First-principles data

Compound	Space group	Method	Theoretical band-gap energy [eV]
KH	Fm-3m	revPBE+D3	3.65